r²SCAN ΔSCF on r²SCAN+rVV10 geometries run on OH-terminated m-HfO2(-111) (terminal OH: 2.3 nm⁻², bridging OH: 2.3 nm⁻²), surface Hf atom (bonded to 6 O, and to O of the adsorbate; 1.5 Å below the adsorbate-free surface's top heavy atom; one of 2 alike) beside intact adsorbed Hf(OtBu)4, adsorption density 0.57 nm⁻² (remark: its lab check passed, but had no case like this; less sure for a transition metal in a compound) finished: EB(Hf 4f7/2) − EB(substrate Hf 4f7/2) = -0.01 eV, Hf 4f7/2 initial-state shift vs. the substrate line = -0.07 eV, Hf 4f7/2 core-level shift from the substrate line (final-state part only) = 0.06 eV